First-principles data

The reaction Al* + 3 F* + NH3(g) → Al vacancy + AlF3(NH3)(g) at a top Al atom (originally bonded to 2 O and 2 F) on a-Al2O3 with 7.2 F/nm² (simulation cell with a 1.11 nm² cross-section parallel to the surface) was studied in RPBE//r²SCAN+rVV10 (remark: not checked against measurements; one patch of a glass that a learned potential made; the surface is metastable, as it has a lower form), where its total reaction energy per atom removed equals 0.26 eV.
The reaction Al* + 3 F* + 3 HNMe2(g) → Al vacancy + Al(NMe2)3(g) + 3 HF(g) at a top Al atom (originally bonded to 5 F) on (01-12) surface of α-AlF3 at its pentacoordinate site (simulation cell with a 1.92 nm² cross-section parallel to the surface) was studied in rev-vdW-DF2//r²SCAN+rVV10 (remark: r2SCAN+rVV10 missed its lab check on which materials etch), where its total reaction energy per atom removed equals 7.78 eV.